Simulation summary

formula & symmetry & system & method & remark & density of states within about 0.2 eV of the Fermi level [states/eV per atom] \\
\hline
orthorhombic CaRhZn(010) surface & Pnma & 4.4 Å film & HSE06 & - & 0.322 \\
tetragonal PdAu8(110) surface & I4/mmm & 6.1 Å film & r2SCAN & doubtful & 0.320 \\
CoIn2 & - & thin (101)-oriented layer, about 8 Å thick & PBEsol & - & 0.887 \\
TiCo2Al3 & P4/mmm & (110) surface, 9.9 Å film & r2SCAN & - & 0.760 \\